| formula | system | theory | remark | electronic energy difference (triplet minus singlet) [eV] |
|---|---|---|---|---|
| gaseous Hf(OEt)⁺ | singlet, cation of: ethoxohafnium | B2GP-PLYP-D3(BJ)//ωB97X-D3(BJ) | - | 0.57 |
| gaseous RhCp(CO) | name: carbonyl(cyclopentadienyl)rhodium | B2GP-PLYP-D3(BJ)//ωB97X-D3(BJ) | a ground state's spin is unsure | 0.27 |
| gaseous Hf(NH2)⁺ | singlet, cation of: amidohafnium | PBE0-D3(BJ)//ωB97X-D3(BJ) | - | 0.27 |
| gaseous MoMeF4⁺ | singlet, cation of: tetrafluoro(methyl)molybdenum | r2SCAN-D4//ωB97X-D3(BJ) | a ground state's spin is unsure | 0.78 |
| gaseous Rh(CNMe)⁻ | singlet, anion of: (methyl isocyanide)rhodium | PBE0-D3(BJ)//ωB97X-D3(BJ) | - | 0.58 |
| gaseous YH2⁻ | singlet, anion of: yttrium dihydride | PBE0-D3(BJ)//ωB97X-D3(BJ) | - | 0.24 |
| gaseous Nb(NtBu)F2⁻ | singlet, anion of: (tert-butylimido)difluoroniobium | r2SCAN-D4//ωB97X-D3(BJ) | - | 0.15 |
| gaseous TaCl3(NMe2)⁻ | singlet, anion of: trichloro(dimethylamido)tantalum | PBE0-D3(BJ)//ωB97X-D3(BJ) | a ground state's spin is unsure | 0.02 |